Calculations on GeVO4 (space group I-4) with r2SCAN+U yield an effective mass of conduction electrons within the a–b plane of 19 m0 and an electron effective mass along c of 5.4 m0.
With r2SCAN+U, we obtain for InMnLiCl₆ (space group P4₂nm, #102) an effective mass of conduction electrons within the a–b plane of 0.74 m0 and an electron effective mass along c of 0.99 m0.
With r2SCAN meta-GGA, we obtain for WSr₂BaO₆ (space group P2₁/c, #14) an effective electron mass at 12° to the a direction of 0.75 m0, a m_e* along b of 0.85 m0 and a m_e* at 12° from the ab-plane normal of 1.7 m0.
Calculations on CaGeO3 (space group R-3) with r2SCAN meta-GGA yield an effective mass of conduction electrons within the a–b plane of 0.40 m0 and an electron effective mass along c of 0.55 m0.
Calculations on AlNa₃O₃ (space group P2₁/c, #14) with r2SCAN meta-GGA yield an electron effective mass along a direction 16° from [101̄] of 0.41 m0, an electron effective mass along a direction 8° from [101] of 0.44 m0 and a m_e* along b of 0.45 m0.
With r2SCAN+U, we obtain for VGaO₃ (space group P6₃/mmc, #194) an effective mass of conduction electrons within the a–b plane of 3.5 m0 and an electron effective mass along c of 1.5 m0.
With r2SCAN+rVV10, we obtain for PbRbCsS₂ (space group C2/m, #12) a m_e* along b of 0.23 m0, an electron effective mass at 16° from the normal to the bc plane of 3.0 m0 and an effective mass of electrons at an angle of 16° to the crystallographic c axis of 4.1 m0.
With r2SCAN meta-GGA, we obtain for RbYP2O7 (space group P21/c) an electron effective mass along a direction 15° from [101̄] of 0.52 m0, a m_e* along b of 0.54 m0 and an electron effective mass along a direction 8° from [101] of 0.59 m0.